| crystal | space group | theory | remark | compression modulus [GPa] |
|---|---|---|---|---|
| CaZnO2 | P3121 | MACE-MPA-0 (machine-learned potential) | - | 97 |
| tetragonal cesium nickel bromide (Cs2NiBr5) | I4mm, No. 107 | PET-OMat-S (machine-learned potential) | - | 8 |
| trigonal mercury tin sulfide (HgSnS) | P3m1, No. 156 | PET-OMAD-S (machine-learned potential) | - | 33 |
| TiMn2Pt3 | Cmmm | r²SCAN | not the ground state; doubtful | 180 |
| monoclinic Al5PSb2As2 | Cm, No. 8 | PBEsol | - | 66 |
| Zr6GaBi2 | P-62m | PET-OMAD-S (machine-learned potential) | - | 100 |
| orthorhombic lithium lutetium rhodium antimonide (LiLuRhSb) | Imm2, No. 44 | r²SCAN | - | 110 |
| trigonal In3Al2GaAs3Sb3 | P31m, No. 157 | PBEsol | - | 54 |
| monoclinic intermetallic Ta2TiVFe2 | C2/m, No. 12 | PBEsol | - | 227 |
| trigonal TiSiC2 | P3m1, No. 156 | MACE-MPA-0+D3(BJ) (machine-learned potential) | - | 182 |
| ScIn3AlN5 | Imm2 | PBEsol | - | 151 |
| monoclinic intermetallic PtNi6Zn2 | C2/m, No. 12 | MACE-MPA-0 (machine-learned potential) | - | 177 |
| Ta6W5Ru | Immm | MACE-MPA-0 (machine-learned potential) | - | 309 |
| MgRuO4 | P21/c | PBEsol | - | 140 |
| Ru2CuAl3 | P4/mmm | PBEsol | - | 181 |
| monoclinic In3Al4P2As5 | Cm, No. 8 | PBEsol | - | 68 |
| rhombohedral GeSb3 | R-3m, No. 166 | r²SCAN | - | 36 |
| orthorhombic CdZn2S2Te | Imm2, No. 44 | MACE-MPA-0 (machine-learned potential) | - | 52 |
| tetragonal CaB2C2 | I4/mcm, No. 140 | PBEsol | - | 142 |
| SrCa2Te3 | P-3m1 | PBEsol | - | 39 |
| monoclinic intermetallic Co2Pt5Ni3 | C2/m, No. 12 | PET-OMat-S (machine-learned potential) | - | 196 |
| monoclinic double perovskite MgLa2HfO6 | - | SevenNet-0 (machine-learned potential) | - | 138 |
| tetragonal Na2CdSiSe4 | I-42m, No. 121 | PET-OMAD-S (machine-learned potential) | - | 30 |
| rhombohedral Mg2Zn3S4Te | R3m, No. 160 | PBEsol | - | 61 |
| monoclinic Cd6Zn4Se2TeS7 | Pm, No. 6 | Stillinger-Weber (force field) | - | 70 |
| BaCuCrTeS2 | P21/m | SevenNet-0 (machine-learned potential) | - | 48 |
| tetragonal intermetallic Ti3Ni5 | P4/mmm, No. 123 | SevenNet-l3i5 (machine-learned potential) | - | 188 |
| tetragonal hafnium aluminum germanide (Hf2AlGe4) | P-4m2, No. 115 | PBEsol | - | 110 |
| NbWPtAl3 | R3m | PBEsol | - | 195 |
| cubic manganese copper sulfide (Mn4CuS8) | F-43m, No. 216 | PET-OMat-S (machine-learned potential) | not the ground state | 62 |
| tetragonal intermetallic BaPtZn3 | I4mm, No. 107 | PBEsol | - | 63 |
| hexagonal calcium copper indium silicide (Ca3CuIn3Si2) | P-62m, No. 189 | PET-OMat-S (machine-learned potential) | - | 51 |